Calculated properties

orthorhombic GaCdSbTe [Pmn2₁], temperature: 300, bands: hse06, carriers: electrons, doping: 19 by strained cells' stresses (r²SCAN+rVV10) -> longitudinal elastic stiffness given to AMSET 77 GPa
monoclinic CdCu₂SiSe₃S [Cm] by strained cells' stresses (r²SCAN) -> longitudinal elastic stiffness given to AMSET 107 GPa
cubic GeSi₇ [P-43m] by strained cells' stresses (r²SCAN) -> longitudinal elastic stiffness given to AMSET 184 GPa
tetragonal Ga₄GeSb₂Se [I-4], temperature: 600, bands: hse06, carriers: electrons, doping: 19 by strained cells' stresses (r²SCAN) -> longitudinal elastic stiffness given to AMSET 102 GPa
monoclinic CdSbP [C2] by strained cells' stresses (r²SCAN+rVV10) -> longitudinal elastic stiffness given to AMSET 70 GPa
chalcopyrite lithium selenoindate [I-42d] by strained cells' stresses (r²SCAN+rVV10) -> longitudinal elastic stiffness given to AMSET 57 GPa
tetragonal cesium beryllium phosphide (CsBe₄P₃) [P4/mmm] by strained cells' stresses (r²SCAN+rVV10) -> longitudinal elastic stiffness given to AMSET 121 GPa
Al2Te3 [Cc] by strained cells' stresses (r²SCAN) -> longitudinal elastic stiffness given to AMSET 50 GPa
monoclinic Ca₃Si₂P₄ [P2₁/c] by strained cells' stresses (r²SCAN+rVV10) -> longitudinal elastic stiffness given to AMSET 125 GPa
orthorhombic magnesium germanium nitride by strained cells' stresses (r²SCAN+rVV10) -> longitudinal elastic stiffness given to AMSET 292 GPa
orthorhombic beryllium indium oxide (BeIn₂O₄) [Pnma] by strained cells' stresses (r²SCAN) -> longitudinal elastic stiffness given to AMSET 248 GPa
monoclinic LaCN₂Br [P2₁/m] by strained cells' stresses (r²SCAN) -> longitudinal elastic stiffness given to AMSET 129 GPa
orthorhombic magnesium mercury selenide (MgHgSe₂) [Pmn2₁], temperature: 600, bands: hse06, carriers: electrons, doping: 19 by strained cells' stresses (r²SCAN+rVV10) -> longitudinal elastic stiffness given to AMSET 71 GPa
orthorhombic barium bismuth indium sulfide (Ba₂BiInS₅) [Cmc2₁] by strained cells' stresses (r²SCAN+rVV10) -> longitudinal elastic stiffness given to AMSET 77 GPa
CdBe4Te5 [I-4], temperature: 900, bands: hse06, carriers: electrons, doping: 19 by strained cells' stresses (r²SCAN+rVV10) -> longitudinal elastic stiffness given to AMSET 101 GPa
tetragonal Cd₂SeS [I-42d], temperature: 300, bands: hse06, carriers: electrons, doping: 19 by strained cells' stresses (r²SCAN+rVV10) -> longitudinal elastic stiffness given to AMSET 79 GPa
orthorhombic Mg₄TeSe₃ [Pmn2₁], temperature: 900, bands: hse06, carriers: electrons, doping: 19 by strained cells' stresses (r²SCAN+rVV10) -> longitudinal elastic stiffness given to AMSET 68 GPa
monoclinic Zn₂Si₂SbP₃ [C2] by strained cells' stresses (r²SCAN) -> longitudinal elastic stiffness given to AMSET 151 GPa
AlGeTe3 [P-31m], temperature: 600, carriers: electrons, doping: 19 by strained cells' stresses (r²SCAN+rVV10) -> longitudinal elastic stiffness given to AMSET 51 GPa
Mg3CdS4 [Pmn21], temperature: 900, bands: hse06, carriers: holes, doping: 19 by strained cells' stresses (r²SCAN) -> longitudinal elastic stiffness given to AMSET 87 GPa
GaCsS₂-mC16, temperature: 600, carriers: electrons, doping: 19 by DFT (r2SCAN) -> longitudinal elastic stiffness given to AMSET 27 GPa
monoclinic Bi₂OS₂ [C2/m] by strained cells' stresses (r²SCAN+rVV10) -> longitudinal elastic stiffness given to AMSET 55 GPa
cubic actinium arsenide (AcAs) [Fm-3m], temperature: 300, bands: hse06, carriers: holes, doping: 19 by strained cells' stresses (r²SCAN) -> longitudinal elastic stiffness given to AMSET 118 GPa
tetragonal copper gallium aluminum sulfide (Cu₂GaAlS₄) [I-4] by strained cells' stresses (r²SCAN+rVV10) -> longitudinal elastic stiffness given to AMSET 142 GPa
orthorhombic UNa₂TeO₇ [Ama2], temperature: 900, carriers: electrons, doping: 19 by DFT (r2SCAN) -> longitudinal elastic stiffness given to AMSET 150 GPa
Cu2ZnSiSe2S2 [C2] by strained cells' stresses (r²SCAN) -> longitudinal elastic stiffness given to AMSET 126 GPa
rhombohedral lead bismuth selenide (PbBi₂Se₄) [R-3m] by strained cells' stresses (r²SCAN+rVV10) -> longitudinal elastic stiffness given to AMSET 67 GPa
hexagonal barium bismuth nitride (Ba₃BiN) [P6₃/mmc] by strained cells' stresses (r²SCAN) -> longitudinal elastic stiffness given to AMSET 46 GPa
monoclinic Mg₆Se₅S [C2/m] by strained cells' stresses (r²SCAN) -> longitudinal elastic stiffness given to AMSET 133 GPa
orthorhombic strontium metavanadate (SrV₂O₆) [Pbcn] by strained cells' stresses (r²SCAN) -> longitudinal elastic stiffness given to AMSET 164 GPa
SrCaSi [Pnma] by strained cells' stresses (r²SCAN) -> longitudinal elastic stiffness given to AMSET 71 GPa
orthorhombic dipotassium tritelluride (K₂Te₃) [Pnma] by strained cells' stresses (r²SCAN+rVV10) -> longitudinal elastic stiffness given to AMSET 31 GPa